{"formula": "SrSeO₄ (strontium selenate)", "sg": "P2₁/c", "xc": "BSE on r²SCAN", "linear dichroism of the O K edge [Mb]": 4.96, "depth of the O K edge's first peak under the conduction band by the Bethe-Salpeter equation [eV]": 3.2}
{"formula": "hardystonite (Ca₂ZnSi₂O₇)", "xc": "DD-RSH-CAM with spin-orbit coupling", "calculated band gap [eV]": 8.17}
{"formula": "Ba1 Pd5 Sn3", "sg": "Cmcm", "xc": "r2SCAN", "plasma energy in r2SCAN [eV]": 3.22, "resistivity at 300 K of a square wire 8 nm wide in r2SCAN [μΩ cm]": 48.3, "phonon-limited resistivity at 77 K by Ziman's formula in r2SCAN [μΩ cm]": 9.96, "Drude lifetime of the electrons at 300 K in r2SCAN [fs]": 10.2, "rise of the phonon-limited resistivity with temperature at 300 K in r2SCAN [% per K]": 0.343, "ratio of the highest to the lowest resistivity by direction in r2SCAN": 1.71}
{"formula": "ThGe₂ (thorium digermanide)", "sg": "Cmmm", "xc": "r2SCAN", "energy of formation [eV/atom]": -0.68}